Simulation summary

GGA-PBE gives a (11-20)-oriented surface of Li2BiNbO6 (R-3) (10.5 Å film) a surface energy of 0.84 J/m2.
HSE03 gives a 2D form of WSe2 a calculated widest gap near the Fermi level of 2.057 eV and a calculated gap between filled and empty levels of 2.057 eV.
HSE06@PBE gives the (11-20) surface of GaAlN2 (R3m) (7.9 Å film) a calculated smallest direct gap of 3.055 eV.
vdW-DF-cx predicts that TaSiC2 (P6_3mc) (remark: doubtful: it includes the strain energy of another functional's geometry) has an energy of formation of 0.07 eV/atom.
PBE+rVV10L gives TaWS4 (P-6m2) (remark: doubtful) a density of states within about 0.4 eV of the Fermi level of 0.331 states/eV per atom.
LDA gives a (101)-oriented surface of CsMn2P2 (I4/mmm) (3.7 Å film) a work function of 3.72 eV.
HSE06@PBE gives MgPbO2 (P4mm) a calculated band gap of 2.48 eV.
r²SCAN gives MgTaVO6 (Amm2) a bulk modulus of 65 GPa.